Calculated properties

crystal, space group, theory, direction-averaged hole mass mh (harmonic mean) [m0], expt.
orthorhombic bismuth triselenide, Pnma, LAK, 0.899, Bi2Se3 (R-3m): hole mass = 0.12 m_e